Computed values

Crystal & Symmetry & Theory & Result \\
\hline
anti-CdI2-type dititanium monoxide & P-3m1, no. 164 & rev-vdW-DF2 & formation energy per atom -1.9 eV per atom \\
Mn$_2$YSi$_2$ & I4/mmm & r2SCAN & inverse absorption coefficient α⁻¹ at 30.4 nm from time-dependent density functional theory 20.1 nm; inverse absorption coefficient α⁻¹ at 58.4 nm from time-dependent density functional theory 27.3 nm; 30.4 nm reflectivity calculated with time-dependent DFT 0.98 %; 58.4 nm reflectivity calculated with time-dependent DFT 5.6 % \\
monoclinic Ca$_{2}$RuGe$_{2}$ & C2/m, no. 12 & r²SCAN+rVV10 & formation energy per atom -0.6 eV per atom \\
monoclinic In$_{5}$As$_{3}$Se$_{3}$ & Cm, no. 8 & r²SCAN+rVV10 & B$_{0}$ 39 GPa \\